formula  space group  case  method  remark  result
Rh3Zn2Zr  P-3m1  -  HSE03  -  DOS near E_F (about ±0.4 eV) 0.294 states/eV per atom
CNi6Zn2  Fm-3m  -  PET-OMat-S (machine-learned potential)  -  lowest zone-center optical phonon frequency (negative if imaginary) 104.1 cm-1
ThPdPb  F-43m  Co substituting for Pd, 1 in 8  HSE06 hybrid DFT  -  theoretical largest energy gap near the Fermi level 0.487 eV; theoretical energy separation between the highest filled and lowest empty states 0.000 eV
AuInNi2  Fm-3m  -  r2SCAN meta-GGA  -  a 6.128 Å; density 12.39 g/cm3; average distance from each atom to its closest neighbor 2.654 Å; mean Ni–neighbor distance (8 nearest neighbors) 2.654 Å
CuSn2  Fm-3m  -  optB88-vdW  doubtful  DOS near E_F (about ±0.4 eV) 0.470 states/eV per atom
AlLa2Pd3Si4  P-4m2  neutral silicon vacancy (site 1 of 3), 40-atom cell  r2SCAN-L  -  DOS near E_F (about ±0.4 eV) 0.381 states/eV per atom
Au4Ca5Pd  P4/mmm  (110) surface plane, 5.0 Å film  r2SCAN meta-GGA  -  average distance from each atom to its closest neighbor 2.909 Å; geometric slab thickness excluding atomic radii 2.813 Å; minimum distance between any two atoms 2.827 Å
Ag2AlAsS4  P1  neutral sulfur vacancy (site 2 of 4), 32-atom cell, from the pure elements  BEEF-vdW  doubtful: it includes the strain energy of another functional's geometry  energy of formation 1.26 eV
AsRuTe  P21/c  (001) surface plane, 14.7 Å film  r2SCAN meta-GGA  -  surface energy σ 1.12 J/m^2
CaLa3Pt2  Pmc21  neutral calcium on the platinum site (next to 2 Ca and 5 La), 24-atom cell, from the pure elements  HSE06 hybrid DFT  doubtful: it includes the strain energy of another functional's geometry  energy of formation 4.75 eV
HfIr4Zn2Zr  I-4m2  -  TM  doubtful: it includes the strain energy of another functional's geometry  formation enthalpy -0.60 eV/atom
CoIrW2  P4/mmm  nickel-on-cobalt substitution, 1 in 8  HSE06 hybrid DFT  -  ΔE_sub -0.59 eV